DFT results

| Formula | Space group | Case | Theory | Remark | Result |
|---|---|---|---|---|---|
| gaseous SnHI3 | - | name: hydridotriiodotin | PBE0-D3(BJ)//ωB97X-D3(BJ) | not checked against measurements | IP_vert 9.20 eV; adiabatic IP 9.00 eV; adiabatic electron affinity 2.34 eV |
| a-Ga-Zn-O (cation ratio Ga:Zn = 1:1) | - | O atom (bonded to 2 Ga and 1 Zn; 3.90 Å from the defect) at interstitial H (charge +1; as a hydroxyl; nearest metals Zn at 2.4 Å, Zn at 2.4 Å, Zn at 2.5 Å, Ga at 2.6 Å and Ga at 2.7 Å) | LAK on r2SCAN geometries | such values missed their lab check; a learned potential made the glass; includes a lasting rearrangement of the glass | ¹⁷O C_Q 5.41 MHz |
| polar orthorhombic (Pca21) ZrO2 with Ni on 9.38% of the cation sites and compensating vacancies on 4.69% of the O sites | - | fully relaxed, single Zr29Ni3O61 SQS | HSE06 hybrid DFT | not checked against measurements | calculated band gap (counting any defect levels) 4.6 eV |
| elementary step COH* + * → CO* + H* on Rh(111) | - | - | RPBE//rev-vdW-DF2 | not checked against measurements | reaction energy E_rxn, non-interacting separate adsorbates -0.72 eV |
| α-AlF3(01-12) at its fivefold site | - | ligand transfer F* + HCOOH → HCOO* + HF, which hands HCOO to a top Al atom (originally bonded to 5 F), 1.92 nm² cell | ωB97M-V//r2SCAN+rVV10 | not checked against measurements | adsorption energy before reaction (negative if bound) -2.10 eV; energy of the separated products relative to the separated reactants -1.13 eV; reaction energy from the separated reactants to the adsorbed products, before desorption -2.04 eV; reaction energy of the product desorption step 0.91 eV |
| wz-GaN with a cation-site Sc concentration of 12.5% | - | σ = 0, Ga42Sc6N48 SQS (one configuration), lowest path found for P reversal of 48 f.u., no constraint on the path | DFT (PBEsol) | not checked against measurements | energy barrier to polarisation reversal, ΔE_b 99.5 meV per formula unit |
| Ge | Fd-3m | Co on Ge's site at the 90° Shockley partial, Burgers vector 1/6⟨112⟩, line along ⟨110⟩, glide plane (111), core structure: glide set, with the double-period reconstruction, one defect per 16.1 Å of line | HSE06 on r2SCAN geometries | the same calculation in r2SCAN missed its lab check in Si; an electronic state is unsure | segregation energy from the bulk (charge state -2) to the dislocation core (charge state -1), Fermi level at mid-gap, sign chosen so that positive means attraction 0.80 eV; dislocation binding energy of the defect with charge -1, positive if attractive 0.94 eV; dislocation binding energy of the defect with charge -2, positive if attractive 0.51 eV |
| HfO2/nitrided SiO2 on Si(001) | - | Si dangling bond (backed by two Si and one O) (charge -1; at the Si/SiO2 interface at the channel's lower face; nearest its centre are Si at 0.0 Å, O at 1.7 Å and Si at 2.4 Å) in a stack | PBEsol on HSE06 geometries | atoms' shifts narrowly missed their lab check; one small model of the interface | defect-induced initial-state ΔE_B(Si 2p) for one atom at a distance of 0.0 Å from the defect center -1.09 eV; defect-induced initial-state ΔE_B(O 1s) for one atom at a distance of 1.7 Å from the defect center -0.76 eV; defect-induced initial-state ΔE_B(Si 2p) for one atom at a distance of 2.4 Å from the defect center -0.53 eV; defect-induced initial-state ΔE_B(Si 2p) for one atom at a distance of 2.5 Å from the defect center -0.51 eV; defect-induced initial-state ΔE_B(Si 2p) for one atom at a distance of 3.2 Å from the defect center -0.45 eV; defect-induced initial-state ΔE_B(Si 2p) for one atom at a distance of 3.7 Å from the defect center -0.35 eV |
| H_i in low-density a-InGaZnO4 (ρ = 4.75 g/cm³) | - | structure 3, 168 atoms per cell | DD-PBE0 + transition-state theory with r2SCAN prefactors | a learned potential made the glass; the activation energy is too high, to judge by measurements | common logarithm of the defect's diffusion coefficient in cm² s⁻¹, charge state +1, 100 °C -24.2; common logarithm of the defect's diffusion coefficient in cm² s⁻¹, charge state +1, 200 °C -19.4; common logarithm of the defect's diffusion coefficient in cm² s⁻¹, charge state +1, 300 °C -16.3; common logarithm of the defect's diffusion coefficient in cm² s⁻¹, charge state +1, 400 °C -14.1 |
| α-quartz SiO2(0001) with 9.7 geminal silanols per nm² | - | etch step (*O)Si(OH)3 + HF(g) → *OH + SiF(OH)3(g) (HF breaking the last Si-O back bond; once the site has reacted with 1 H2O), 1.44 nm² cell | HSE06-D3(BJ)//r2SCAN+rVV10 with a CCSD(T) cluster correction | not checked against measurements | reactant adsorption energy (negative if bound) -0.25 eV; E_rxn (non-interacting products minus non-interacting reactants) 0.42 eV; reaction energy from separated reactants to adsorbed products -0.74 eV; energy required to desorb the volatile reaction product 1.17 eV |
| reaction Ru(C2H5)Cp(CO)2* → Ru(cyclo[CCHCHCHCH])(C2H5)(CO)2* + H* on Ru(10-11) | - | - | rev-vdW-DF2 | this method missed its lab check | energy barrier for the surface reaction from the adsorbed initial state 0.27 eV; E_a,app (from the gas-phase reactant) -3.09 eV |
| a-In-Ga-O (cation ratio In:Ga = 1:1) | - | O atom (of those within 4 Å) whose 1s level changes most at an O vacancy holding two H (charge 0) | r2SCAN ΔSCF | not checked against measurements; a learned potential made the glass; some sites include a lasting rearrangement of the glass | mean O 1s binding energy of 4 sites minus that of all O atoms in the defect-free film 0.02 eV; XPS binding-energy shift of O 1s from the oxygen average in the defect-free film (lowest value among 4 sites) -0.35 eV; highest O 1s core-level shift among 4 sites, relative to the mean O 1s binding energy of the defect-free film 0.39 eV; O 1s XPS BE shift variability between sites (1 SD, n = 4) 0.41 eV |
| N_Te defect in a free-standing GaTe monolayer | - | - | dielectric-dependent range-separated hybrid r2SCAN | the defect holds the carrier little better than the perfect sheet does; a charge is only barely stable; such values missed their lab check | (0/+) level relative to the valence band maximum 0.20 eV; donor ionization energy (0/+) 2.63 eV; vacuum-referenced (+1/0) charge transition level -5.89 eV |
| gas-phase ion-pair formation e⁻ + tBuNH2 → CH3C(CH2)(CH3)NH2⁺ (rearranged) + H⁻ + e⁻ | - | parent molecule: tert-butylamine | ωB97M-V//ωB97X-D3(BJ) | not checked against measurements | 0 K thermochemical limit for the reaction 8.35 eV |
| clean (100) surface of TiN | - | reaction [C4H10O3P]* + Ru(dmbd)(CO)3 → [C4H10O3P]Ru(dmbd)(CO)2* + CO (Ru(dmbd)(CO)3 = tricarbonyl(2,3-dimethylbutadiene)ruthenium) at a full inhibitor layer of butylphosphonic acid (bound by BuPO3H2 → PC4H10O3* + ½ H2; 5.6 per nm²), 1.78 nm² supercell, gas pressure 10 Pa | transition-state theory on r2SCAN+rVV10 | not checked against measurements; from a constrained structure, not a true saddle; with estimated vibrations | Arrhenius activation energy for reaction from the adsorbed state (250 °C) 7.26 eV; log10 of the prefactor of the reaction from the adsorbed state in s⁻¹ at 250 °C 11.1; log10 of the surface reaction rate constant relative to the adsorbed state, k in s⁻¹, T = 250 °C -58.9; log10 γ (γ = reaction probability per collision) at 250 °C -74.2 |
| clean GaN(10-10) with adsorbed CF2 | - | associative (non-dissociative) adsorption at 1.01 nm⁻² | r2SCAN+rVV10 | a bond of the surface opens | total Bader charge summed over the adsorbate atoms, net of nuclear charge -0.06 e; adsorption-induced change in vacuum level, ΔE_vac 0.43 eV |